DFT results

Within r2SCAN, La2NiIr3Si4 (P-4m2) is found to have a density of states at the Fermi level with spin-orbit coupling of 0.56 per eV per atom and a spin-orbit-corrected cohesive energy E_coh of 5.99 eV/atom.
Cr2Rh5Ir (Pbam) was studied in r2SCAN, where its density of states at the Fermi level with spin-orbit coupling equals 0.94 per eV per atom and its spin-orbit-corrected cohesive energy E_coh equals 5.13 eV/atom.
tetragonal BaSc2Bi2O (P4/mmm, #123) was studied in r²SCAN+rVV10, where its density of states at the Fermi level with spin-orbit coupling equals 0.15 per eV per atom.
monoclinic Ta6W3Mo (P21/m, #11) was studied in r2SCAN, where its density of states at the Fermi level with spin-orbit coupling equals 0.91 per eV per atom.
Within r²SCAN+rVV10, monoclinic Sn6SbTe3S2 (C2/m, #12) is found to have a density of states at the Fermi level with spin-orbit coupling of 0.33 per eV per atom.
Within r2SCAN, orthorhombic La2Ru3Sn5 (Ibam, #72) is found to have a density of states at the Fermi level with spin-orbit coupling of 0.22 per eV per atom.
Within r2SCAN, orthorhombic Ca2Zn3Sn (Fmmm, #69) is found to have a density of states at the Fermi level with spin-orbit coupling of 0.36 per eV per atom.
monoclinic PmY2In3Te6 (C2/m, #12) was studied in r²SCAN+rVV10, where its density of states at the Fermi level with spin-orbit coupling equals 0.017 per eV per atom.
Within r2SCAN, orthorhombic Sr2MgIr2 (Immm, #71) is found to have a density of states at the Fermi level with spin-orbit coupling of 0.59 per eV per atom.
Within r2SCAN, tetragonal SrZn2Sn2 (I4/mmm, #139) is found to have a density of states at the Fermi level with spin-orbit coupling of 0.22 per eV per atom.
Within r2SCAN, rhombohedral Pa3UO8 (R-3m, #166) is found to have a density of states at the Fermi level with spin-orbit coupling of 0.69 per eV per atom.
Within r2SCAN, orthorhombic BiIn2UO8 (Cmmm, #65) is found to have a density of states at the Fermi level with spin-orbit coupling of 0.10 per eV per atom.
CaAu2 (P6/mmm) was studied in r2SCAN, where its density of states at the Fermi level with spin-orbit coupling equals 0.33 per eV per atom.
orthorhombic FrZnSbTe3 (Cmcm, #63) was studied in r²SCAN+rVV10, where its density of states at the Fermi level with spin-orbit coupling equals 0.03 per eV per atom.
orthorhombic AuNbS3 (Cmcm, #63) was studied in r2SCAN, where its density of states at the Fermi level with spin-orbit coupling equals 0.02 per eV per atom.
monoclinic Au3InBi (P21/m, #11) was studied in r2SCAN, where its density of states at the Fermi level with spin-orbit coupling equals 0.36 per eV per atom.
YAuO (P4/nmm) was studied in r2SCAN, where its density of states at the Fermi level with spin-orbit coupling equals 0.03 per eV per atom.
Within r2SCAN, tetragonal ScCuBi2 (P4/nmm, #129) is found to have a density of states at the Fermi level with spin-orbit coupling of 0.33 per eV per atom.
Within r2SCAN, tetragonal Mg2Ir3PtSn4 (P-4m2, #115) is found to have a density of states at the Fermi level with spin-orbit coupling of 0.42 per eV per atom.
Within r2SCAN, tetragonal Y2Au4InAl3 (P-4m2, #115) is found to have a density of states at the Fermi level with spin-orbit coupling of 0.45 per eV per atom.
Within r2SCAN, orthorhombic Zr3NiPt2Zn2Al (Amm2, #38) is found to have a density of states at the Fermi level with spin-orbit coupling of 0.58 per eV per atom and a spin-orbit-corrected cohesive energy E_coh of 5.07 eV/atom.
tetragonal CeNi2Sb2 (P4/nmm, #129) was studied in r2SCAN, where its density of states at the Fermi level with spin-orbit coupling equals 0.51 per eV per atom.
Within r2SCAN, orthorhombic PdPt2B (Pnma, #62) is found to have a density of states at the Fermi level with spin-orbit coupling of 0.43 per eV per atom.
Within r2SCAN, orthorhombic MoPt2GeSi2 (Pmc21, #26) is found to have a density of states at the Fermi level with spin-orbit coupling of 0.20 per eV per atom.